First-principles data

Within r2SCAN+rVV10, Rb3Pm3ZrS8 [R-3m, No. 166] is found to have a conduction-band effective mass of 0.69 m_e.
Ba2Pd4Ge3As [P-4m2, No. 115] was studied in r²SCAN, where its optical absorption per unit volume of a small spherical particle in water between 400 and 700 nm equals 30 μm²/μm³ and its optical absorption per unit volume of a small spherical particle in water between 700 and 1350 nm equals 4.8 μm²/μm³.
NbMnRh6 [P4/mmm, No. 123] was studied in r²SCAN, where its resistivity × MFP, worst axis equals 11.3 ×10⁻¹⁶ Ω m².
Within r2SCAN+U, Cs2PuBr5Cl [Cm] is found to have a volume of 38.1 A^3/atom.
Ta3CoAl2N [Fd-3m, No. 227] was studied in r²SCAN, where its Co spin moment magnitude (with SOC) equals 0.89 Bohr magnetons.
Within r²SCAN, YPtZnGe2 [I-4m2, No. 119] is found to have an optical absorption per unit volume of a small spherical particle in water between 400 and 700 nm of 14 μm²/μm³ and an optical absorption per unit volume of a small spherical particle in water between 700 and 1350 nm of 4.3 μm²/μm³.
Within r²SCAN, Ti3Al7 [C2/m, No. 12] is found to have an elastic shear modulus of 87.2 GPa, an elastic modulus of 210 GPa, a Poisson's ratio σ of 0.20, a mass density of 3.52 g/cm^3, a bulk modulus of 117 GPa and a universal anisotropy index A^U of 0.11.
Within r²SCAN, AgBi(SO4)2 [R-3, No. 148] is found to have an average partial charge on silver by Bader partitioning of 0.81 e, an average partial charge on bismuth by Bader partitioning of 2.20 e, an average partial charge on sulfur by Bader partitioning of 4.05 e and an average partial charge on oxygen by Bader partitioning of -1.39 e.
Within r²SCAN, Cu3Mg3(AsO4)4 [P21/c, No. 14] is found to have an electron density-of-states effective mass of 8.2 m_e, a Nc at room temperature of 5.9e+20 cm⁻³, a gap to the next-higher conduction band in the same spin channel of 0.00 eV, a separation between Ec↑ and Ec↓ of 0.07 eV, an effective mass of holes of 7.0 m_e and a mh* (DOS) of 8.7 m_e.
CaPt4Sn2 [P42/mnm, No. 136] was studied in r²SCAN, where its electronic density of states N(EF) with SO coupling equals 0.36 per eV per atom.
Within HSE, Ba3Ru2TaO9 [P63/mmc] is found to have a computed Eg^dir of 1.24 eV.
Within r²SCAN, Li4TiIrO6 [C2, No. 5] is found to have a shortest Ti–O bond length of 1.96 Å, a shortest Ir–O bond length of 2.00 Å and a shortest Li–O bond length of 2.05 Å.